HSE06 run on Hf3SnSe2S6, neutral Se vacancy in a sheet, 36-atom cell finished: computed widest band gap in the vicinity of the Fermi level = 1.315 eV, computed energy separation between the highest filled and lowest empty states = 1.315 eV
LDA run on r-BN (space group R3m) finished: reciprocal of the direction-averaged inverse hole effective mass = 0.888 mₑ
r2SCAN run on (010)-oriented AlIn2AsSb2 surface (space group Imm2), 6.6 Å thick film finished: conduction band minimum below the vacuum level = 4.44 eV
PBEsol+D3 run on AlIn2PAs2 (space group P3m1) finished: CBM effective mass = 0.04 mₑ
PBEsol+D3(BJ) run on (001)-oriented NaBH4 surface (space group P42/nmc), 11.6 Å thick film finished: surface energy γ = 0.32 J/m^2
PBE run on GaInCu2O4 (space group P-3m1), Hg at the Ga position (HgGa), 1-in-4 replacement finished: unit-cell parameter a = 3.267 Å, lattice parameter c = 11.63 Å, average nearest-neighbor distance at the 6-coordinate dopant site = 2.337 Å, relative change in volume per atom = 4.517 %
PBE run on (110)-oriented chalcopyrite GaCuSe2 surface (space group I-42d), 8.0 Å thick film finished: average nearest-neighbor distance ⟨dNN⟩ = 2.389 Å, height difference between the highest and lowest nuclei in the film = 6.720 Å, minimum distance between any two atoms = 2.339 Å
PBE run on L12 AgPt3 (space group Pm-3m) finished: incompressibility = 203 GPa
r2SCAN run on Ge5SiN8 (space group Pm) finished: unit-cell parameter a = 7.966 Å, unit-cell edge length b = 3.052 Å, lattice parameter c = 7.981 Å
SevenNet-l3i5 (machine-learned potential) run on (001)-oriented MnP-type PtGe surface (space group Pnma), 6.2 Å thick film finished: surface energy γ = 0.80 J/m^2
PBEsol run on InGa4P5 (space group R3m) (remark: without LO-TO splitting) finished: highest optical phonon frequency at Γ = 382 cm-1
rSCAN run on ZrSeTe (space group P3m1), neutral native Se interstitial (Se_{i}), 27-atom supercell, referenced to the pure elements (remark: doubtful: it includes the strain energy of another functional's geometry) finished: formation energy E_f = 2.59 eV
r2SCAN+rVV10 run on (010)-oriented CoFeB2 surface (space group Amm2), 7.2 Å thick film (remark: doubtful: it includes the strain energy of another functional's geometry) finished: surface energy γ = 3.38 J/m^2
PBE+D3(BJ) run on Sc2Se2Te (space group R3m), P substituting for Se (3-fold site), under -1% of biaxial strain in the (0001) plane, 25% P (remark: doubtful) finished: total spin magnetic moment of the cell = 0.306 μ_B, highest spin magnetic moment among all atomic sites = 0.086 μ_B
r2SCAN run on Bi3SbAs2Se3Te6, 2D sheet finished: mixing enthalpy ΔH_mix with respect to BiSbSeTe2 and BiAsSeTe2 in the same 2D structure = 8.234 meV/atom
MACE-MPA-0 (machine-learned potential) run on Na3BN2 (space group P21/c), Hg at the B position (HgB), 1-in-4 replacement finished: substitutional energy = 5.04 eV
PBEsol+D3(BJ) run on SnGeO4 (space group Cmmm), neutral vacant Sn site (VSn), 24 atoms/cell finished: total spin magnetic moment of the cell = 3.924 μ_B, highest spin magnetic moment among all atomic sites = 0.644 μ_B
PBE run on Sc2B2S5O (space group C2) finished: reciprocal of the direction-averaged inverse hole effective mass = 0.602 mₑ, Voigt–Reuss–Hill shear modulus = 29.11 GPa, aggregate Young's modulus Y (VRH) = 76.91 GPa, highest Γ-point phonon frequency of the simulation cell = 1128 cm-1, excess enthalpy over a mechanical mixture of R-3c ScBO3 and R-3c ScBS3 = 48.31 meV/atom, ν (Hill average) = 0.321
revPBE run on (10-10)-oriented TaN surface (space group P-62m), 7.4 Å thick film finished: work function Φ = 4.20 eV [measured: TaN (phase not stated): work function = 4.3 eV (film, approximate, gate metal)]
PBE+D3(BJ) run on ZrHf2Se3Te3 (space group Cm) finished: DOS near EF (about ±0.2 eV) = 0.219 states/eV per atom
PBEsol run on HfZrO4 (space group Pmmn), (010) surface, 3.6 Å film finished: surface energy γ = 0.99 J/m^2
r2SCAN run on cubic NbC finished: DOS near EF (about ±0.4 eV) = 0.354 states/eV per atom
PBE run on (101)-oriented CuAl2-type NiTa2 surface, 7.7 Å thick film finished: work function Φ = 4.29 eV
vdW-DF-C09 run on 1T-PtSe2 (space group P-3m1), 2D sheet, 2 layers thick finished: conduction band minimum below the vacuum level = 4.79 eV